[HSE06 hybrid DFT] C (Fd-3m), Cr at a substitutional site, charge q = 0, 2S = 2 (remark: from a small supercell, whose images affect the defect strongly): distance from Cr to C (the 4 nearest C) = 1.77 Å, stretching force constant between Cr and C (the 4 nearest C) = 30.0 eV/Å²